Simulation summary

With ωB97M-V/SMD//B3LYP-D4 with 12 explicit outer waters, we obtain for the aqueous equilibrium [Au(HSO4)(H2O)] ⇌ [Au(SO4)(H2O)]⁻ + H⁺ (ligand, in any protonation state: sulfate) (remark: this method missed its lab check; the method's mean absolute error on like measurements is 1.6 log units; a species often fell apart among outer waters) an acidity constant pK_a at 25 °C of -3.2 and a ΔG° of reaction at 25 °C of -18.2 kJ/mol.